Computed values

r2SCAN + SOC predicts that CON₆ (Pnma, orthorhombic) has a valence spin splitting of 0.00 meV, a valence spin splitting coefficient α of 0.00 eV Å, a conduction spin splitting of 0.00 meV and a conduction spin splitting coefficient α of 0.00 eV Å.

r2SCAN + SOC predicts that GaIrTaLi (F4̄3m, cubic) has a valence spin splitting of 150 meV, a conduction spin splitting of 0.00 meV and a conduction spin splitting coefficient α of 0.21 eV Å.

r2SCAN + SOC predicts that C₁₉H₂₅NO₈ (P1, triclinic) has a valence spin splitting of 0.00 meV and a conduction spin splitting of 0.00 meV.

r2SCAN + SOC predicts that Rb4PoSe (P4/mmm) has a valence spin splitting of 0.00 meV, a valence spin splitting coefficient α of 0.00 eV Å, a conduction spin splitting of 0.00 meV and a conduction spin splitting coefficient α of 0.00 eV Å.

r2SCAN + SOC predicts that K₂PbS₂O₈ (R3̄m, rhombohedral) has a valence spin splitting of 0.00 meV, a valence spin splitting coefficient α of 0.00 eV Å, a conduction spin splitting of 0.00 meV and a conduction spin splitting coefficient α of 0.00 eV Å.

r2SCAN + SOC gives SrK₂Br₄ (Pbam, orthorhombic) a valence spin splitting of 0.00 meV, a valence spin splitting coefficient α of 0.00 eV Å, a conduction spin splitting of 0.00 meV and a conduction spin splitting coefficient α of 0.00 eV Å.

r2SCAN + SOC gives C16H15N3O4 (P-1) a valence spin splitting of 0.00 meV, a valence spin splitting coefficient α of 0.00 eV Å, a conduction spin splitting of 0.00 meV and a conduction spin splitting coefficient α of 0.00 eV Å.

r2SCAN + SOC predicts that baddeleyite-type TiO₂ (P2₁/c, monoclinic) has a valence spin splitting of 0.00 meV, a valence spin splitting coefficient α of 0.00 eV Å, a conduction spin splitting of 0.00 meV and a conduction spin splitting coefficient α of 0.00 eV Å.

r2SCAN + SOC gives YKFr₂Br₆ (Fm3̄m, cubic) a valence spin splitting of 0.00 meV, a valence spin splitting coefficient α of 0.00 eV Å, a conduction spin splitting of 0.00 meV and a conduction spin splitting coefficient α of 0.00 eV Å.

r2SCAN + SOC gives YRbCs₂F₆ (Fm3̄m, cubic) a valence spin splitting of 0.00 meV, a valence spin splitting coefficient α of 0.00 eV Å, a conduction spin splitting of 0.00 meV and a conduction spin splitting coefficient α of 0.00 eV Å.

r2SCAN + SOC predicts that CdIn4P4Se (R3m) has a valence spin splitting of 0.00 meV and a conduction spin splitting of 0.00 meV.

r2SCAN + SOC gives YSiBO5 (P31) a valence spin splitting of 0.00 meV and a conduction spin splitting of 0.00 meV.